First-principles data

| formula | space group | case | method | remark | result |
|---|---|---|---|---|---|
| monoclinic ordered K0.5Na0.5AgC2N2 | P2/m | 4 GPa | PBE0 | without LO-TO splitting | highest Γ-point phonon frequency 2267 1/cm |
| beta-V2O5 | P2_1/m | -1.2% [100] uniaxial strain | PET-MAD-S 1.6+D3(BJ) (machine-learned potential) | - | strain energy 0.728 meV per atom; applied uniaxial stress (σ > 0 for tension) -1.781 GPa |
| cubic ZrNH | F-43m | - | MN15 | - | V/N 10.2 Å³/atom |
| tetragonal La2Cr2O3Se2 | I4/mmm | at the lattice parameters of La2Cr2O3S2 | r²SCAN+SOC | - | total magnetic moment per atom 0.89 Bohr magnetons per atom |
| Pt4SiGe | Imma | - | WC | - | mean density of states in a window of roughly ±0.4 eV centred on E_F 0.246 states/eV per atom |
| rhombohedral Sr2Pd3Ge | R-3m | - | MACE-MPA-0 (machine-learned potential) | - | V/N 20.6 Å³/atom |
| trigonal InB3P2As2 | P3m1 | - | rev-vdW-DF2 | - | mean density of states in a window of roughly ±0.2 eV centred on E_F 0.166 states/eV per atom |
| orthorhombic BaPtInSn2 | Imm2 | - | HSE06 | - | lowest Γ-point phonon frequency excluding acoustic modes (imaginary reported as negative) 48.57 1/cm |